Task: estimate the vdW-DF2 result for SiMe3Cl adsorbed on bare WC(0001), ending in W (non-dissociative adsorption, θ = 1.14 nm⁻²) (remark: the same calculation in r2SCAN+rVV10 missed its lab check; at best metastable, as a reacted form is lower in r2SCAN+rVV10).
Answer: energy of adsorption, negative when adsorption is favorable -0.45 eV

Task: estimate the RPBE//rev-vdW-DF2 result for CH3CH(CH3)OH on the (0001) face of ruthenium precovered by N,N′-dimethylacetamidinate at 3.1 per nm² (1.59 nm² cell, Me-amd: N,N'-dimethylacetamidinate) (remark: the same calculation in rev-vdW-DF2 missed its lab check on clean surfaces).
Answer: Ead (negative = bound) 0.22 eV